Cr<sub>2</sub>AlC(0001) [P6<sub>3</sub>/mmc] on a Cu<sub>2</sub>CdSnTe<sub>4</sub>(101) [I-42m] substrate was studied in r2SCAN+rVV10 (remark: this method failed a lab check: work of separation), where its work of separation equals 2.91 J m-2.
Within r2SCAN+rVV10, a Sb(0001) contact to 1L ZrSe<sub>3</sub> is found to have an unrelaxed work of adhesion of 0.338 J m-2, an out-of-plane spacing between the 2D layer and the electrode of 3.14 angstrom, a work function Φ of the contact of 4.42 eV and a vacuum level (VL) shift due to the added sheet of 0.656 eV.
C2/m BiS2(10-1) on Pm-3m BaSnO3(100) was studied in r2SCAN+rVV10, where its work of separation equals 1.16 J m-2, its shortest nearest-neighbour distance across the interface equals 2.31 angstrom and its interface dipole Δ equals 1.19 eV.
CuMnZr<sub>4</sub> (#124) was studied in r2SCAN meta-GGA, where its density equals 6.87 g/cm3, its ΔE vs. competing phases equals 53 meV per atom, its atomization energy per atom equals 5.03 eV/atom and its density of states at the Fermi energy equals 1.18 per eV per atom.
Within r2SCAN+rVV10 with HSE06 band edges, a TiN(100) [Fm-3m]/ZnSe<sub>2</sub>(100) [Pa-3] stack (remark: this method failed a lab check: a barrier's change between two metals on one substrate) is found to have a Φ<sub>Bn</sub> of 0.501 eV and a Φ<sub>Bp</sub> of 1.15 eV.
C2/m NbAs2(20-1) on P2/c LuTaO4(11-1) was studied in r2SCAN+rVV10, where its shortest nearest-neighbour distance across the interface equals 1.96 angstrom and its interface dipole Δ equals 0.455 eV.
Pbam Bi2Al4O9(001) on P4mm BaTiO3(100), fit 2 was studied in r2SCAN+rVV10, where its work of separation equals 0.969 J m-2, its shortest nearest-neighbour distance across the interface equals 2.01 angstrom and its interface dipole Δ equals -1.10 eV.
Within r2SCAN+rVV10, Im-3m Ta(100) on Fm-3m BaTe(100) (remark: this method failed a lab check: work of separation) is found to have a work of separation of 0.997 J m-2.
Within r2SCAN+rVV10, Ti<sub>3</sub>Al(0001) [P6<sub>3</sub>/mmc] on an InGaP<sub>2</sub>(100) [P-4m2] [zincblende (110)] substrate (remark: this method failed a lab check: work of separation) is found to have a work of separation of 2.63 J m-2.
CdSe0.125Te0.875/Hg0.5Mg0.5S0.125Se0.125Te0.75 on CdTe(001) was studied in HSE06 with spin–orbit coupling, where its conduction-band offset (Hg<sub>0.5</sub>Mg<sub>0.5</sub>S<sub>0.125</sub>Se<sub>0.125</sub>Te<sub>0.75</sub> minus CdSe<sub>0.125</sub>Te<sub>0.875</sub>) equals -0.165 eV, its valence-band offset (CdSe<sub>0.125</sub>Te<sub>0.875</sub> minus Hg<sub>0.5</sub>Mg<sub>0.5</sub>S<sub>0.125</sub>Se<sub>0.125</sub>Te<sub>0.75</sub>) equals 0.0581 eV, its computed bandgap of CdSe<sub>0.125</sub>Te<sub>0.875</sub> equals 1.14 eV and its computed bandgap of Hg<sub>0.5</sub>Mg<sub>0.5</sub>S<sub>0.125</sub>Se<sub>0.125</sub>Te<sub>0.75</sub> equals 1.03 eV.
Within r2SCAN+rVV10 with HSE06 band edges, Os(0001) on a tetragonal zirconia-type ZrO<sub>2</sub>(101) substrate is found to have a Φ<sub>Bn</sub> of 2.13 eV.
Fd-3m HfMo2(110) on F-43m ScPtSb(110) was studied in r2SCAN+rVV10, where its shortest nearest-neighbour distance across the interface equals 2.63 angstrom and its interface dipole Δ equals -0.122 eV.